Simulation summary

Calculations on Fe14O15 [P-1] with r2SCAN+U yield an average second-order on-site IFC of Fe atoms of 160 N/m and an average second-order on-site IFC of O atoms of 151 N/m.